Simulation summary

ωB97M-V/SMD//B3LYP-D4 gives the reaction in which H2O2 oxidizes the Si-Si bond of the silicon model cluster Si(OH)3-SiH2SiH3 in water (microsolvated by 3 additional H2O, c(etchant) = 1 mol/L, oxidation in multiple steps) (remark: this method missed its lab check) a Gibbs free energy of the reactant complex relative to the separated reactants at 25 °C of 20.7 kJ mol⁻¹, a Gibbs free energy of the first transition state (Si-O bond formation and H transfer) relative to the separated reactants at 25 °C of 70.2 kJ mol⁻¹, a free energy of the adduct intermediate relative to the isolated reactants at 25 °C of 70.2 kJ mol⁻¹, a TS2 free energy relative to the sum of the isolated reactants (Si-O forms as Si-Si and O-O break with H transfer, T = 25 °C) of 107.4 kJ mol⁻¹ and a Gibbs free energy change from the separated reactants to the product complex at 25 °C of -524.2 kJ mol⁻¹.
ωB97M-V/C-PCM//B3LYP-D4 gives the aqueous cleavage of the Si-N bond of Si(NH2)(OH)2-NH2 (a cluster model of silicon nitride) by H2PO4⁻ (3 further explicit waters, etchant at 1 mol/L, associative path) (remark: this method missed its lab check) a Gibbs free energy of the reactant complex relative to the separated reactants at 25 °C of 10.0 kJ mol⁻¹, a ΔG‡(TS1) vs. separated reactants (Si–O formation, 25 °C) of 39.2 kJ mol⁻¹, a ΔG of the first intermediate (adduct) vs. separated reactants at 25 °C of 31.8 kJ mol⁻¹, a Gibbs free energy change from the isolated reactants to the second transition state (hydrogen transfer) at 25 °C of 38.9 kJ mol⁻¹, a Gibbs free energy of the second intermediate (adduct) relative to the separated reactants at 25 °C of -22.2 kJ mol⁻¹ and a TS3 free energy vs. free reactants (Si-N bond rupture, 25 °C) of -19.4 kJ mol⁻¹.
r2SCAN-D4/SMD//B3LYP-D4 predicts that the aqueous oxidation of the Si-H bond of SiH3-H by peracetic acid with HF (3 further explicit waters, etchant at 1 mol/L, its parts already together, one-step oxidation) (remark: this method missed its lab check) has a Gibbs free energy of the reactant complex relative to the separated reactants at 25 °C of 22.3 kJ mol⁻¹, a G(TS) − G(separated reactants) at 25 °C for the step that forms Si–O and H–O, breaks Si–H and O–O and transfers 4 H of 84.9 kJ mol⁻¹ and a Gibbs free energy change from the separated reactants to the product complex at 25 °C of -395.3 kJ mol⁻¹.
r2SCAN-D4/SMD//B3LYP-D4 gives Si–Si hydrolysis of Si(SiH3)3-SiH3 (silicon cluster model, aqueous, H3PO4-assisted) (plus 3 explicit H2O, etchant conc. 1 M, proceeding associatively) (remark: this method missed its lab check) a Gibbs free energy of the reactant complex relative to the separated reactants at 25 °C of 28.0 kJ mol⁻¹, a ΔG of the first intermediate (adduct) vs. separated reactants at 25 °C of 153.2 kJ mol⁻¹, a ΔG(TS2, Si–Si cleavage) vs. separated reactants at 25 °C of 164.9 kJ mol⁻¹, a Gibbs free energy change at 25 °C from the separated reactants to the second intermediate, with the bond broken and a new group bonded to the central atom of 150.9 kJ mol⁻¹ and a Gibbs free energy change from the separated reactants to the product complex at 25 °C of -1.0 kJ mol⁻¹.
r2SCAN-D4/SMD//B3LYP-D4 gives the cleavage of the Si–N bond of the silicon nitride cluster model Si(OH)3-NHSi(NH2)3 by HF in aqueous solution (plus 3 explicit H2O, etchant conc. 1 M, proceeding associatively) (remark: this method missed its lab check) a Gibbs free energy of the reactant complex relative to the separated reactants at 25 °C of -20.8 kJ mol⁻¹, a ΔG‡(TS1) vs. separated reactants (Si–F formation, 25 °C) of 27.6 kJ mol⁻¹, a free energy of the adduct intermediate relative to the isolated reactants at 25 °C of -14.8 kJ mol⁻¹, a free energy of the second transition state (Si–N bond breaking) relative to the isolated reactants at 25 °C of -12.5 kJ mol⁻¹ and a Gibbs free energy change from the separated reactants to the product complex at 25 °C of -42.4 kJ mol⁻¹.
ωB97M-V/SMD//B3LYP-D4 gives the reaction of HF with SiH2(GeH3)–GeH3 (model compound for SiGe) that cleaves the Si–Ge linkage in aqueous solution (plus 4 explicit H2O, etchant conc. 1 M, proceeding associatively) (remark: this method missed its lab check) a Gibbs free energy of the reactant complex relative to the separated reactants at 25 °C of 27.4 kJ mol⁻¹, a relative Gibbs free energy of TS1 (Si-F bond forming and 2 H transfers, 25 °C, separated reactants set to zero) of 72.3 kJ mol⁻¹, a ΔG of the first intermediate (adduct) vs. separated reactants at 25 °C of 66.7 kJ mol⁻¹ and a Gibbs free energy change from the separated reactants to the product complex at 25 °C of -41.1 kJ mol⁻¹.
ωB97M-V/C-PCM//B3LYP-D4 predicts that the aqueous-phase reaction Al(NH2)2(NH3)-NHAl(NH2)2(NH3) + H2O2 breaking the Al-N bond but not the O-O bond of H2O2 (cluster model of AlN) (1 M etchant, 3 more waters treated explicitly, bond from the metal to the incoming group forms first) (remark: this method missed its lab check; includes the metal's uptake of water; the metal may hold too few waters; forms with a further bridge, which can be much lower, were left out) has a Gibbs free energy of the reactant complex relative to the separated reactants at 25 °C of -185.3 kJ mol⁻¹, a ΔG‡(TS1) vs. separated reactants (Al–O formation, 25 °C) of -150.2 kJ mol⁻¹, a ΔG(separated reactants → intermediate) at 25 °C, with the bond still intact and a new ligand other than water on the metal of -204.1 kJ mol⁻¹, a free energy of the second transition state (Al–N bond breaking) relative to the isolated reactants at 25 °C of -162.1 kJ mol⁻¹ and a Gibbs free energy change from the separated reactants to the product complex at 25 °C of -216.6 kJ mol⁻¹.
PBE0-D3(BJ)/SMD//B3LYP-D4 predicts that Si–Sb bond cleavage in SiF3–SbH2 (cluster model of Sb-doped Si) by aqueous OH⁻ (plus 3 explicit H2O, etchant conc. 1 M, proceeding associatively) (remark: this method missed its lab check) has a Gibbs free energy of the reactant complex relative to the separated reactants at 25 °C of 34.5 kJ mol⁻¹, a ΔG of the first intermediate (adduct) vs. separated reactants at 25 °C of -57.2 kJ mol⁻¹, a free energy of the second transition state (Si–Sb bond breaking) relative to the isolated reactants at 25 °C of -26.3 kJ mol⁻¹, a Gibbs free energy change at 25 °C from the separated reactants to the second intermediate, with the bond broken and a new group bonded to the central atom of -49.9 kJ mol⁻¹, an INT3 free energy at 25 °C referenced to infinitely separated reactants (after bond scission, with a new group on the reaction center) of -36.3 kJ mol⁻¹ and a relative Gibbs energy of TS4 (hydrogen transfer, 25 °C, separated reactants taken as zero) of -27.7 kJ mol⁻¹.
ωB97M-V/SMD//B3LYP-D4 predicts that Si-Si oxidation in SiF3-SiH3 (Si cluster model) by aqueous H2O2 + HF (extra explicit H2O: 3, etchant: 1 M and preassociated, oxidation: multistep) (remark: this method missed its lab check) has a Gibbs free energy of the reactant complex relative to the separated reactants at 25 °C of 27.8 kJ mol⁻¹, a relative Gibbs free energy of TS1 (Si-O bond forming and 2 H transfers, 25 °C, separated reactants set to zero) of 37.2 kJ mol⁻¹, a free energy of the adduct intermediate relative to the isolated reactants at 25 °C of 33.0 kJ mol⁻¹, a Gibbs energy of the second transition state relative to the separated reactants (2 Si-O bonds form, Si-Si breaks, O-O breaks and H transfer, 25 °C) of 65.3 kJ/mol and a Gibbs free energy change from the separated reactants to the product complex at 25 °C of -551.2 kJ mol⁻¹.
r2SCAN-D4/SMD//B3LYP-D4 predicts that the reaction of H3PO4 with Si(OH)3–OSiH3 (model compound for SiO2) that cleaves the Si–O linkage in aqueous solution (no added explicit waters, c(etchant) = 1 mol dm⁻³, via an associative pathway) (remark: this method missed its lab check) has a Gibbs free energy of the reactant complex relative to the separated reactants at 25 °C of 10.2 kJ mol⁻¹, a Gibbs free energy of the first transition state (Si-O bond formation and H transfer) relative to the separated reactants at 25 °C of 72.5 kJ mol⁻¹, a free energy of the adduct intermediate relative to the isolated reactants at 25 °C of 59.4 kJ mol⁻¹ and a Gibbs free energy change from the separated reactants to the product complex at 25 °C of 21.2 kJ mol⁻¹.
PBE0-D3(BJ)/SMD//B3LYP-D4 gives the aqueous cleavage of the Si-O bond of SiF3-OSi(OH)3 (a cluster model of SiO2) by HF2⁻ (6 further explicit waters, etchant at 1 mol/L, associative path) (remark: this method missed its lab check) a Gibbs free energy of the reactant complex relative to the separated reactants at 25 °C of 8.0 kJ mol⁻¹, a ΔG‡(TS1) vs. separated reactants (Si–F formation, 25 °C) of 20.2 kJ mol⁻¹, a ΔG of the first intermediate (adduct) vs. separated reactants at 25 °C of -27.7 kJ mol⁻¹, a Gibbs free energy ΔG at 25 °C of the second transition state, in which the Si–F bond forms and hydrogen is transferred, referenced to infinitely separated reactants of -2.2 kJ mol⁻¹, a Gibbs free energy of the second intermediate (adduct) relative to the separated reactants at 25 °C of -35.4 kJ mol⁻¹ and a ΔG(separated reactants → adduct IM3) at 25 °C of -37.2 kJ mol⁻¹.
ωB97M-V/C-PCM//B3LYP-D4 gives the Si–Ge oxidation reaction between ClO⁻ and the SiH2(OH)–GeH3 molecular cluster model of SiGe in aqueous solution (+3 explicit H2O, 1 M etchant, 1-step oxidation) (remark: this method missed its lab check) a Gibbs free energy of the reactant complex relative to the separated reactants at 25 °C of 19.4 kJ mol⁻¹, a Gibbs energy of the transition state relative to the separated reactants (Si-O forms, Ge-O forms, Si-Ge breaks and O-Cl breaks, 25 °C) of 32.5 kJ/mol and a Gibbs free energy change from the separated reactants to the product complex at 25 °C of -430.9 kJ mol⁻¹.
DLPNO-CCSD(T)/CBS//B3LYP-D4 plus ωB97M-V/SMD solvation gives the Si-O hydrolysis step in acidic wet etching of SiO2 (modeled by the SiF3-OSiH3 cluster) with aqueous H3O⁺ (etchant 1 mol dm⁻³, 1 additional explicit solvent water, associative mechanism) (remark: this method missed its lab check; with so few waters the separated reactants lie too high, so the etchant seems too reactive) a Gibbs free energy of the reactant complex relative to the separated reactants at 25 °C of 34.9 kJ mol⁻¹, a ΔG‡(TS1) vs. separated reactants (Si–O formation, 25 °C) of 84.1 kJ mol⁻¹, a ΔG of the first intermediate (adduct) vs. separated reactants at 25 °C of 77.3 kJ mol⁻¹, a ΔG(TS2, 2 H transfers) vs. separated reactants at 25 °C of 109.3 kJ mol⁻¹ and a Gibbs free energy change from the separated reactants to the product complex at 25 °C of 59.7 kJ mol⁻¹.
DLPNO-CCSD(T)/CBS//B3LYP-D4 plus ωB97M-V/SMD solvation predicts that the aqueous cleavage of the Si-Si bond of Si(OH)3-SiH2CH3 (a cluster model of carbon-doped silicon) by F⁻ (plus 3 explicit H2O, etchant conc. 1 M, proceeding associatively) (remark: this method missed its lab check) has a Gibbs free energy of the reactant complex relative to the separated reactants at 25 °C of 19.4 kJ mol⁻¹, a ΔG‡(TS1) vs. separated reactants (Si–F formation, 25 °C) of 46.0 kJ mol⁻¹, a ΔG of the first intermediate (adduct) vs. separated reactants at 25 °C of 36.5 kJ mol⁻¹, a ΔG(TS2, Si–Si cleavage) vs. separated reactants at 25 °C of 80.1 kJ mol⁻¹, a Gibbs free energy change at 25 °C from the separated reactants to the second intermediate, with the bond broken and a new group bonded to the central atom of 53.0 kJ mol⁻¹ and a Gibbs free energy change from the separated reactants to the product complex at 25 °C of -87.2 kJ mol⁻¹.
ωB97M-V/C-PCM//B3LYP-D4 gives the aqueous cleavage of the B-O bond of B(OH)2-OSi(OH)3 (a cluster model of borosilicate glass) by HF2⁻ (6 further explicit waters, etchant at 1 mol/L, associative path) (remark: this method missed its lab check) a Gibbs free energy of the reactant complex relative to the separated reactants at 25 °C of -1.1 kJ mol⁻¹, a ΔG‡(TS1) vs. separated reactants (B–F formation, 25 °C) of 37.4 kJ mol⁻¹, a ΔG of the first intermediate (adduct) vs. separated reactants at 25 °C of 8.7 kJ mol⁻¹, a Gibbs free energy of the second intermediate (adduct) relative to the separated reactants at 25 °C of 18.3 kJ mol⁻¹, a TS3 free energy vs. free reactants (B-O bond rupture, 25 °C) of 27.7 kJ mol⁻¹ and a Gibbs free energy change from the separated reactants to the product complex at 25 °C of 11.3 kJ mol⁻¹.
PBE0-D3(BJ)/SMD//B3LYP-D4 gives Si–Si bond breaking by HF attack on SiH(SiH3)2-SiH3 in water (cluster model for Si) (6 more waters included explicitly, 1 mol dm⁻³ etchant, proceeds directly with no adduct) (remark: this method missed its lab check) a Gibbs free energy of the reactant complex relative to the separated reactants at 25 °C of 29.2 kJ mol⁻¹, a free energy of the activated complex relative to the isolated reactants, Si-F bond forming as the Si-Si bond breaks with H transfer, 25 °C of 128.0 kJ mol⁻¹ and a Gibbs free energy change from the separated reactants to the product complex at 25 °C of -6.8 kJ mol⁻¹.
ωB97M-V/C-PCM//B3LYP-D4 gives the reaction of HCl with Al(OH)2(H2O)–SbH2 (model compound for AlSb) that cleaves the Al–Sb linkage in aqueous solution (extra explicit H2O: 3, etchant: 1 mol/L, preassociated, pathway: metal binds incoming ligand first) (remark: this method missed its lab check; includes the metal's uptake of water; the metal may hold too few waters) a Gibbs free energy of the reactant complex relative to the separated reactants at 25 °C of -42.5 kJ mol⁻¹, a free energy of the second transition state (Al–Sb bond breaking) relative to the isolated reactants at 25 °C of -11.5 kJ mol⁻¹, a Gibbs energy of the second intermediate relative to the separated reactants (with the bond broken and a new group other than water on the metal, 25 °C) of -38.6 kJ/mol and a Gibbs free energy of TS3 (H transfer) relative to the separated reactants at 25 °C of -30.9 kJ mol⁻¹.
r2SCAN-D4/SMD//B3LYP-D4 gives the aqueous cleavage of the Si-N bond of Si(OPO(OH)2)(OH)2-NHSiH3 (a cluster model of nitride in phosphoric acid) by two HF (3 more waters included explicitly, 1 mol dm⁻³ etchant with its components already associated, proceeds associatively) (remark: this method missed its lab check) a Gibbs free energy of the reactant complex relative to the separated reactants at 25 °C of -18.4 kJ mol⁻¹, a ΔG‡(TS1) vs. separated reactants (Si–F formation, 25 °C) of 16.9 kJ mol⁻¹, a ΔG of the first intermediate (adduct) vs. separated reactants at 25 °C of -9.1 kJ mol⁻¹, a Gibbs free energy change from the isolated reactants to the second transition state (hydrogen transfer) at 25 °C of -9.3 kJ mol⁻¹, a Gibbs free energy of the second intermediate (adduct) relative to the separated reactants at 25 °C of -53.9 kJ mol⁻¹ and a TS3 free energy vs. free reactants (Si-N bond rupture, 25 °C) of -34.9 kJ mol⁻¹.
r2SCAN-D4/SMD//B3LYP-D4 predicts that aqueous-phase scission of the indium–nitrogen bond in InCl2(H2O)-NHIn(OH)2(H2O) (a molecular model for InN) by the F⁻ ion (1 M etchant, 3 more waters treated explicitly, bond from the metal to the incoming group forms first) (remark: this method missed its lab check; includes the metal's uptake of water; the metal may hold too few waters; forms with a further bridge, which can be much lower, were left out) has a Gibbs free energy of the reactant complex relative to the separated reactants at 25 °C of -40.5 kJ mol⁻¹, a ΔG‡(TS1) vs. separated reactants (In–F formation, 25 °C) of -10.4 kJ mol⁻¹, a ΔG(separated reactants → intermediate) at 25 °C, with the bond still intact and a new ligand other than water on the metal of -47.8 kJ mol⁻¹, a free energy of the second transition state (In–N bond breaking) relative to the isolated reactants at 25 °C of 19.9 kJ mol⁻¹ and a Gibbs free energy change from the separated reactants to the product complex at 25 °C of -60.1 kJ mol⁻¹.
ωB97M-V/C-PCM//B3LYP-D4 predicts that the reaction Ge(GeH3)(OH)2-GeH3 + H2O (Ge-Ge cleavage, aqueous, Ge cluster model) (no added explicit waters, c(etchant) = 1 mol dm⁻³, adduct-free direct pathway) (remark: this method missed its lab check) has a Gibbs free energy of the reactant complex relative to the separated reactants at 25 °C of 12.6 kJ mol⁻¹, a free energy of the activated complex relative to the isolated reactants, Ge-O bond forming as the Ge-Ge bond breaks with H transfer, 25 °C of 166.4 kJ mol⁻¹ and a Gibbs free energy change from the separated reactants to the product complex at 25 °C of 9.5 kJ mol⁻¹.
ωB97M-V/SMD//B3LYP-D4 predicts that the aqueous cleavage of the Si-N bond of SiF3-N(SiH3)2 (a cluster model of silicon nitride) by F⁻ (6 further explicit waters, etchant at 1 mol/L, associative path) (remark: this method missed its lab check) has a Gibbs free energy of the reactant complex relative to the separated reactants at 25 °C of 10.9 kJ mol⁻¹, a ΔG of the first intermediate (adduct) vs. separated reactants at 25 °C of -38.2 kJ mol⁻¹, a ΔG‡(TS2) with respect to the separated reactants for Si–O bond formation at 25 °C of -15.1 kJ mol⁻¹, a Gibbs free energy of the second intermediate (adduct) relative to the separated reactants at 25 °C of -31.7 kJ mol⁻¹, a ΔG(separated reactants → TS3) at 25 °C with 2 H transfers in TS3 of 10.8 kJ mol⁻¹ and a ΔG(separated reactants → adduct IM3) at 25 °C of -41.8 kJ mol⁻¹.
PBE0-D3(BJ)/SMD//B3LYP-D4 predicts that the aqueous cleavage of the Si-O bond of SiF-O at a corner of the prism Si6O9, on the edge between its two triangles, whose other corners bear H (a cluster model of SiO2) by HF (3 further explicit waters, etchant at 1 mol/L, associative path) (remark: this method missed its lab check) has a Gibbs free energy of the reactant complex relative to the separated reactants at 25 °C of 26.4 kJ mol⁻¹, a Gibbs free energy of the first transition state (Si-F bond formation and H transfer) relative to the separated reactants at 25 °C of 48.6 kJ mol⁻¹, a ΔG of the first intermediate (adduct) vs. separated reactants at 25 °C of 30.0 kJ mol⁻¹, a ΔG‡(TS2) with respect to the separated reactants for Si–O bond formation at 25 °C of 55.6 kJ mol⁻¹, a Gibbs free energy of the second intermediate (adduct) relative to the separated reactants at 25 °C of 56.0 kJ mol⁻¹ and a ΔG(separated reactants → adduct IM3) at 25 °C of 49.8 kJ mol⁻¹.
r2SCAN-D4/SMD//B3LYP-D4 gives the aqueous cleavage of the Ge-Ge bond of Ge(OH)-Ge at a corner of a ten-atom cage cut from germanium and capped with H, as on a (111) face (a cluster model of germanium) by F⁻ (3 more waters included explicitly, 1 mol dm⁻³ etchant, proceeds directly with no adduct) (remark: this method missed its lab check) a Gibbs free energy of the reactant complex relative to the separated reactants at 25 °C of 21.3 kJ mol⁻¹, a Gibbs energy with respect to the infinitely separated reactants of the intermediate with the bond cleaved and a new group attached to the centre at 25 °C of 96.9 kJ mol⁻¹, a Gibbs free energy change from the isolated reactants to the second transition state (hydrogen transfer) at 25 °C of 121.7 kJ mol⁻¹ and a Gibbs free energy change from the separated reactants to the product complex at 25 °C of 58.4 kJ mol⁻¹.